DFT results

[r²SCAN+rVV10 on rescaled r²SCAN geometries] Al (aluminum) (space group Fm-3m), bound vacancy–argon pair, Ar atmosphere, P = 1 bar, vacancy fraction at its equilibrium value, no compounds assumed to form (remark: not checked against measurements): log₁₀ solubility of Ar (Ar/host atomic ratio) at 100 °C = -77.9, log₁₀ solubility of Ar (Ar/host atomic ratio) at 400 °C = -46.1, log₁₀ solubility of Ar (Ar/host atomic ratio) at 800 °C = -31.2
[RPBE on rescaled r²SCAN geometries] Ta (space group Im-3m), interstitial Ar, under 1 bar of Ar, if no compound forms (remark: not checked against measurements): log₁₀ solubility of Ar (Ar/host atomic ratio) at 100 °C = -130.6, log₁₀ solubility of Ar (Ar/host atomic ratio) at 400 °C = -75.3, log₁₀ solubility of Ar (Ar/host atomic ratio) at 800 °C = -49.6
[RPBE on rescaled r²SCAN geometries] IrAl (space group Pm-3m), interstitial Ar, under 1 bar of Ar, if no compound forms (remark: not checked against measurements; the real crystal is probably full of vacancies, unlike this ideal one; the small cell strains the interstitial, raising its energy): log₁₀ solubility of Ar (Ar/host atomic ratio) at 100 °C = -200.2, log₁₀ solubility of Ar (Ar/host atomic ratio) at 400 °C = -113.9, log₁₀ solubility of Ar (Ar/host atomic ratio) at 800 °C = -73.8
[PBEsol on rescaled r²SCAN geometries] W (tungsten) (space group Im-3m), Ar in an interstitial position (Ar_{i}), at 1 bar Ar, assuming no compound formation (remark: not checked against measurements; the small cell strains the interstitial, raising its energy): log₁₀ solubility of Ar (Ar/host atomic ratio) at 100 °C = -202.6, log₁₀ solubility of Ar (Ar/host atomic ratio) at 400 °C = -115.3, log₁₀ solubility of Ar (Ar/host atomic ratio) at 800 °C = -74.8
[RPBE on rescaled r²SCAN geometries] IrSi (iridium monosilicide) (space group Pnma), Ar in an interstitial position (Ar_{i}), at 1 bar Ar, assuming no compound formation (remark: not checked against measurements; the small cell strains the interstitial, raising its energy): log₁₀ solubility of Ar (Ar/host atomic ratio) at 100 °C = -116.1, log₁₀ solubility of Ar (Ar/host atomic ratio) at 400 °C = -67.5, log₁₀ solubility of Ar (Ar/host atomic ratio) at 800 °C = -44.9